Q: What does r2SCAN on r2SCAN+rVV10 geometries give for a C atom (in C2H5; bonded to 2 H and C, and to Hf of the surface) of reacted AlEt3 (split into C4H10Al (on Hf and O) and C2H5 (on Hf)) on pristine (001) facet of m-HfO2 (θ = 0.95 nm⁻²) (remark: the surface is metastable, as it has a lower form; other products may be lower)?
A: The Bader charge on C in the ground state is -0.49 e, the Bader charge on core-ionised C, counting the hole's positive charge is -1.23 e and the core-hole-induced increase in the adsorbate's Bader electron count (overestimates CT) is 0.27.

Task: estimate the LAK on r2SCAN geometries result for an O atom (bonded to 1 In, 1 Ga and 1 Zn; 2.99 Å from the defect) at an O vacancy (charge 0; the missing O was bonded to 1 In, 1 Ga and 1 Zn; nearest metals In at 1.8 Å, Ga at 2.0 Å, Zn at 2.2 Å, In at 3.3 Å and In at 3.5 Å) in amorphous In-Ga-Zn oxide (In:Ga:Zn = 2:3:1) (remark: such values missed their lab check; a learned potential made the glass; includes a lasting rearrangement of the glass).
Answer: ¹⁷O quadrupole coupling C_Q (eQV_zz/h) 3.92 MHz

Task: estimate the HSE06 on r2SCAN+rVV10 geometries result for a bilayer of GaSe-type GaInS2 (S-Ga-In-S from the bottom) on GaSe-type GaInS2 (S-In-Ga-S from the bottom) in AbbA CbbC stacking (stacking sequence read from the bottom up, capital letters denote anions) (remark: not checked against measurements).
Answer: E_VBM relative to the top-surface vacuum level, at k = Γ + 0.14(K − Γ) -6.835 eV, layer-resolved VBM weight (layer 1, numbered bottom to top) 50 %, layer-resolved VBM weight (layer 2, numbered bottom to top) 50 %, CBM at Γ vs. vacuum (top surface) -4.377 eV, proportion of the conduction-band-edge state localised in layer 1 from the bottom 50 % and proportion of the conduction-band-edge state localised in layer 2 from the bottom 50 %

Q: What does rev-vdW-DF2//r2SCAN+rVV10 give for the reaction AlMe3 → AlMe2* + Me* (dissociative adsorption) on monolayer MoS2, with one top S in 16 missing (1.40 nm² surface cell) (remark: not checked against measurements; the path was followed in a higher electronic state)?
A: The energy of the product relative to the separated reactants is 0.79 eV.

Task: estimate the DFT (LDA) result for zinc blende AlN co-doped with 25% Sr and 25% Ge on the cation sites (unstressed, disorder represented by a single Al24Sr12Ge12N48 quasirandom cell) (remark: not checked against measurements).
Answer: a 4.626 angstrom

Q: What does rev-vdW-DF2 give for an ordered monolayer of the phosphonic acid C12H11O3P (R-PO(OH)2 → RPO3H* + ½ H2, R = biphenyl-4-yl) on bare Au(111) (4.58 molecules per nm², 2 per cell) (remark: not checked against measurements; without the herringbone reconstruction)?
A: The reaction energy per molecule relative to the uncoated surface and gas-phase molecules (negative = favorable) is -1.11 eV, the area-normalized reaction energy with respect to the uncoated substrate and the vapor (negative values favorable) is -5.1 eV/nm² and the work function of the surface without the monolayer is 5.48 eV.

Q: What does hybrid DFT (HSE06) give for Cr on C's site in C [Fd-3m] (charge -1, spin 1/2, about D2d symmetry, nucleus: C with 3 C at 1.50 Å and 1 Cr at 1.78 Å, 1.78 Å from the atom with the most spin, mean of 4 alike)?
A: The ¹³C hyperfine A-tensor eigenvalue closest to zero is -16.4 MHz, the middle principal component of the carbon-13 HFC tensor (ordered by magnitude) is -18.0 MHz, the ¹³C hyperfine tensor eigenvalue with the largest absolute value is -18.0 MHz and the core-polarization correction to the ¹³C Fermi-contact hyperfine coupling is 4.15 MHz.

Task: estimate the r2SCAN+rVV10 result for a slab model of the orthorhombic Pca21 HfO2 (111) surface (free-standing, 6 cation layers) (polar axis c, with 1 × (OH⁻ added on the positive face and H⁺ added on the negative face), doped with 1 Ti for Hf per 45 Å² cell, dopants in the outermost cation layer at the polarization's negative face) (remark: not checked against measurements; sensitive to the arrangement of H).
Answer: ΔE_vac(doped) − ΔE_vac(undoped) with ΔE_vac taken as positive minus negative polar face -0.11 eV

Task: estimate the DFT (r2SCAN) result for an O atom (bonded to 3 Ga; 3.40 Å from the defect) at an O vacancy (charge 0; the missing O was bonded to 2 Ga; nearest metals Ga at 1.4 Å, Ga at 1.6 Å, Ga at 2.7 Å, Ga at 3.6 Å and Ga at 3.6 Å) in amorphous Ga2O3 (remark: such values missed their lab check; a learned potential made the glass).
Answer: ¹⁷O quadrupole coupling C_Q (eQV_zz/h) 5.52 MHz and asymmetry parameter of the nuclear quadrupole interaction 0.29

Task: estimate the RPBE on r2SCAN geometries result for calcium diffusion by exchange with a vacancy in HfC (hafnium carbide) [No. 225] (replacing hafnium, with a hafnium-site vacancy as its partner) (remark: not checked against measurements; an upper bound; a lower path may be missing; activation energies built on it missed their lab check).
Answer: activation energy for migration in three dimensions 4.94 eV and highest transition-state energy among the impurity hops, referenced to the ground-state impurity–vacancy complex 4.06 eV

Q: What does HISS give for zirconium replacing silicon adjacent to an oxygen interstitial in quartz (silica) [No. 154] (total spin moment of 0 μB in the 0 charge state and 1 μB in the -1 charge state) (remark: a lower electronic state was found; such values missed their lab check)?
A: The vertical photoionization energy for electron emission from charge state -1 is 7.83 eV and the vertical emission energy for radiative hole capture at charge state -1 is 1.14 eV.

Task: estimate the DD-r2SCAN result for arsenic replacing oxygen in corundum (alumina) (total spin moment of 0 μB in the +3 charge state and 1 μB in the +2 charge state, with a metastable structure in the +3 charge state) (remark: it has rearranged away from the named sites; one charge is never the lowest (negative U); such values missed their lab check).
Answer: E(q = +3, Req of q = +2) − E(q = +3, Req of q = +3) 2.17 eV, Huang–Rhys factor in charge state +3, starting from the geometry of charge state +2 45, accepting-mode phonon energy ħΩ for charge state +3, along the +3/+2 configuration coordinate 43 meV, E(q = +2, Req of q = +3) − E(q = +2, Req of q = +2) 2.47 eV, Huang–Rhys factor in charge state +2, starting from the geometry of charge state +3 66 and accepting-mode phonon energy ħΩ for charge state +2, along the +3/+2 configuration coordinate 34 meV

Q: What does DFT (r2SCAN) give for a Ga atom (bonded to 4 O; 3.51 Å from the defect) at an O vacancy (charge 0; the missing O was bonded to 1 In and 2 Ga; nearest metals Ga at 1.4 Å, In at 1.7 Å, Ga at 2.6 Å, Ga at 3.5 Å and Ga at 3.5 Å) in amorphous indium gallium oxide with an atomic In:Ga ratio of 1:5 (remark: not checked against measurements; a learned potential made the glass; includes a lasting rearrangement of the glass; with the core hole its sign may differ)?
A: The initial-state gallium 1s core-electron binding energy minus its mean value in the film without defects is -0.32 eV and the initial-state Ga 1s core-level binding energy shift relative to the same atom in the defect-free structure is -0.45 eV.

Q: What does HSE06 ΔSCF on r2SCAN geometries give for a Zn atom (neighbours O at 1.88, 1.93 and 1.94 Å; nearest metal Zn at 3.01 Å; 2.13 Å from the defect) at an O vacancy (charge +2; the missing O was bonded to 4 Zn; nearest metals Zn at 1.8 Å, Zn at 1.9 Å, Zn at 2.0 Å, Zn at 2.1 Å and Zn at 3.0 Å) in amorphous indium zinc oxide with an atomic In:Zn ratio of 1:3 (remark: not checked against measurements; a learned potential made the glass; without the cell's charged background, about 0.2 eV higher per unit of positive charge)?
A: The Zn 2p core-level binding energy shift relative to the Zn average in the defect-free film is 0.96 eV.

Task: estimate the TASK on r2SCAN geometries result for InP (F-43m) with Pb replacing 3.12% of the In atoms (6.1×10²⁰ cm⁻³) (periodic impurity array (q = 0), undoped r2SCAN+rVV10 latt. params., w/o SOC) (remark: not checked against measurements).
Answer: theoretical centre of gravity of the majority-spin impurity band in the band gap above the top of the valence band 1.16 eV, theoretical lower edge of the majority-spin in-gap impurity band relative to the VBM 0.87 eV, theoretical highest energy of the dopant-induced gap band in the majority spin channel with respect to the VBM 1.22 eV, electron filling of the in-gap majority-spin dopant band 99 %, Pb-projected weight of the in-gap impurity band (majority spin) 28 % and combined contribution of the sites adjacent to the Pb dopant to the spin-majority defect band in the gap 51 %

Q: What does DFT (r2SCAN) give for N migration by the interstitial mechanism in TaSi2 [P6222] (at the highest saddle for diffusion within the (001) plane, N next to 1 Si and 2 Ta) (remark: rough, from a coarse k-mesh)?
A: The trace of the relaxation volume tensor is 11.6 Å³.

Task: estimate the rev-vdW-DF2 result for HCOOH(ads) → HCO(ads) + OH(ads) on ethylbenzene-precovered Mo(321) (1.2 PhEt per nm²) (1.67 nm² cell, PhEt: ethylbenzene) (remark: not checked against measurements).
Answer: reaction energy E_rxn, non-interacting separate adsorbates -1.72 eV

Task: estimate the r2SCAN on r2SCAN+rVV10 geometries result for a slab model of the orthorhombic Pca21 Hf0.5Zr0.5O2 (101) surface (free-standing, 8 cation layers) (polar axis along c, alternating Hf and Zr planes, 1 HCl adsorbed per 37 Å² surface cell on each side) (remark: not checked against measurements; it may have no barrier to the lower form; sensitive to the arrangement of H; only metastable).
Answer: vacuum level difference between the polar faces (positive minus negative) -1.94 eV

Q: What does DD-PBE0 on HSE06 geometries give for S on O's site in monoclinic ZrO2 [P21/c] (charge +1, spin 1/2, on the O site with 3 Zr at a mean 2.09 Å, about C1 symmetry, nucleus: Zr with 6 O at 2.07 to 2.20 Å and 1 S at 2.47 Å, 2.47 Å from the atom with the most spin) (remark: this charge is never the stable one; the isotropic part lacks core polarization)?
A: The ⁹¹Zr dipolar hyperfine term T (A∥ = a_iso + 2T) is 0.61 MHz.

Task: estimate the r2SCAN-D4/SMD//B3LYP-D4 result for the aqueous cleavage of the Si-N bond of SiF3-NHBH2 (a cluster model of SiBN) by acid hydrolysis with H3O⁺ (3 further explicit waters, etchant at 1 mol/L, associative path) (remark: this method missed its lab check; probably too high, as the hydronium must stay beside the bond; ωB97M-V's Si-N barriers are far below those from measured etch rates).
Answer: ΔG‡ at 25 °C (maximum rise in G from the reactants or any prior minimum) 89.0 kJ/mol and log10 of the pseudo-first-order Eyring rate constant per bond in s⁻¹ at 25 °C and 1 mol/L etchant -2.8

Q: What does PBEsol on rescaled r2SCAN geometries give for the substitutional-interstitial Ru-O pair (Ru on the Rh site) in Rh (rhodium) [No. 225] (3.19 Å pair in a 108-site cell, 2 host atoms common to both first shells, O–Rh coordination number 4) (remark: not checked against measurements)?
A: The pair binding energy (positive when binding is favorable) is -0.059 eV.

Q: What does r2SCAN ΔSCF give for an O atom (neighbours Zn at 1.90 Å (which has 5 O), Zn at 1.94 Å (4 O), Zn at 1.95 Å (4 O)) in amorphous gallium zinc oxide with an atomic Ga:Zn ratio of 1:1 (pristine, quenched model 5) (remark: not checked against measurements; a learned potential made the glass)?
A: The O 1s core-level binding energy shift relative to the O average in the defect-free film is -0.82 eV.

Task: estimate the RPBE//rev-vdW-DF2 result for Hf(CH3O)(MeCp)2(NH3) adsorbed on Hf/N-terminated HfN(100) (remark: the same calculation in rev-vdW-DF2 missed its lab check).
Answer: energy of formation from Hf(s), CH4(g), H2O(g), NH3(g) and H2(g) 13.76 eV

Task: estimate the r2SCAN molecular dynamics result for the recoil ejection of SiF from the surface of Cl-passivated Si(111) (one Cl per top-layer Si) after substitution of F for Cl at 5.2 nm⁻² (7.684 eV center-of-mass recoil of SiF along the outward normal, with its Si atom 2.06 Å below the highest atom and 3 Si-Si bonds to the substrate, cell area 1.15 nm², T = 0 K, one trajectory).
Answer: Δz(SiF, t = 9.41 fs) 0.52 angstrom, Δz(SiF, t = 19.96 fs) 1.03 angstrom, Δz(SiF, t = 33.5 fs) 1.54 angstrom, Δz(SiF, t = 49.78 fs) 2.03 angstrom, Δz(SiF, t = 67.86 fs) 2.52 angstrom and Δz(SiF, t = 90.69 fs) 3.06 angstrom